Q: What does revTPSS give for Ta3W5 in Im-3m?
A: The cell volume per atom is 16.3 Å³ per atom.

Q: What does r2SCAN give for BHf2Pb in P6_3/mmc?
A: The formation energy from the elements is -0.57 eV atom⁻¹.